First-principles data

HSE06 gives a neutral Ta-on-Nb antisite (next to 3 Nb and 5 Ta) in Ta3Nb8 in C2/m (33-atom cell) a DOS within ~0.4 eV of E$_{F}$ of 1.175 states/eV per atom.
r2SCAN gives a Hg-for-Ga substitution in Au$_{2}$GaSr$_{5}$ in #69 (1 in 4) a DOS within ~0.4 eV of E$_{F}$ of 0.723 states/eV per atom.
PBEsol gives a Cd-for-In substitution (site 4 of 4) in Ca$_{2}$In$_{9}$La in #123 (1 in 18) a DOS within ~0.4 eV of E$_{F}$ of 0.487 states/eV per atom.
r2SCAN gives a neutral Ni vacancy in Ir3NiB3 in R-3 (28-atom cell) a DOS within ~0.4 eV of E$_{F}$ of 0.367 states/eV per atom.
r2SCAN predicts that a neutral missing Zr atom in N$_{6}$Nb$_{5}$Zr in #187 (48-atom cell) has a DOS within ~0.4 eV of E$_{F}$ of 0.236 states/eV per atom.
PBEsol predicts that an O-for-N substitution (next to 4 In, 1 Sc and 1 Y) in In$_{2}$N$_{4}$ScY in #65 (1 in 16) has a DOS within ~0.4 eV of E$_{F}$ of 0.074 states/eV per atom.
mBEEF gives Ag$_{2}$CaGe$_{2}$ in #139 a DOS within ~0.4 eV of E$_{F}$ of 0.316 states/eV per atom.
LDA predicts that a neutral missing Pd atom in PdTe$_{4}$ in #2 (30-atom cell) has a DOS within ~0.4 eV of E$_{F}$ of 0.545 states/eV per atom.
r2SCAN predicts that Al$_{4}$AsPSb$_{2}$ in #10 has a DOS within ~0.4 eV of E$_{F}$ of 0.322 states/eV per atom and an alloy formation enthalpy from the R-3m parent compounds Al$_{2}$AsSb and Al$_{2}$PSb of 3.853 meV/atom.
r²SCAN+D3(BJ) predicts that a Ge-for-In substitution in InO$_{2}$Sc$_{3}$ in #59 (1 in 4) has a DOS within ~0.4 eV of E$_{F}$ of 0.355 states/eV per atom.
r2SCAN predicts that a neutral Pt vacancy in Ir3PtAl4 in P4/mmm (32-atom cell) has a DOS within ~0.4 eV of E$_{F}$ of 0.200 states/eV per atom.
HSE06 predicts that a Hf-for-Zr substitution (12-fold site) in Ni$_{4}$Si$_{4}$Zr$_{3}$ in #71 (1 in 9) has a DOS within ~0.4 eV of E$_{F}$ of 0.259 states/eV per atom.
LDA gives a vanadium-for-Sc substitution in AlB2-type scandium diboride in #191 (1 in 8) a DOS within ~0.4 eV of E$_{F}$ of 0.272 states/eV per atom.
PBEsol gives a neutral missing Co atom (site 2 of 3) in Co$_{5}$FeNi$_{12}$ in #65 (36-atom cell) a DOS within ~0.4 eV of E$_{F}$ of 1.174 states/eV per atom, a degree of spin polarisation around E$_{F}$ of -58.74 %, a net magnetic moment of the simulation cell (spin only) of 35.59 μ_B and a maximum local spin moment of 2.671 μ_B.
BEEF-vdW predicts that Mg$_{5}$N$_{8}$Ta$_{3}$ in #166 has a DOS within ~0.4 eV of E$_{F}$ of 0.158 states/eV per atom.
r2SCAN predicts that AuCu$_{5}$Pt$_{2}$ in #139 has a DOS within ~0.4 eV of E$_{F}$ of 0.388 states/eV per atom.
PBEsol predicts that a neutral missing Pd atom (4-fold site) in CuPd$_{5}$Se$_{8}$ in #119 (28-atom cell) has a DOS within ~0.4 eV of E$_{F}$ of 0.484 states/eV per atom.
PBEsol predicts that In substituting for Ir in Hf3Ir2CuAl3 in P31m (1 in 6) has a DOS within ~0.4 eV of E$_{F}$ of 0.405 states/eV per atom.
r2SCAN predicts that AgS$_{8}$V$_{4}$ in #119 has a DOS within ~0.4 eV of E$_{F}$ of 0.875 states/eV per atom.
OFR2 predicts that a neutral Nb-on-Ti antisite in Ti4Nb4Rh in I4/mmm (27-atom cell) has a DOS within ~0.4 eV of E$_{F}$ of 1.321 states/eV per atom.
optPBE-vdW predicts that BiSbSc$_{2}$ in #57 has a DOS within ~0.4 eV of E$_{F}$ of 0.296 states/eV per atom.
HSE06 gives a neutral Mo antisite on the Ta site (site 2 of 2) in Mo$_{5}$Ta$_{3}$ in #65 (32-atom cell) a DOS within ~0.4 eV of E$_{F}$ of 0.446 states/eV per atom.
M11-L predicts that Ba2Cu4Zn5 in C2/m has a DOS within ~0.4 eV of E$_{F}$ of 0.447 states/eV per atom.
r²SCAN+SOC predicts that a neutral Ca vacancy in Ca2Pt3CuAl4 in P-4m2 (30-atom cell) has a DOS within ~0.4 eV of E$_{F}$ of 0.432 states/eV per atom.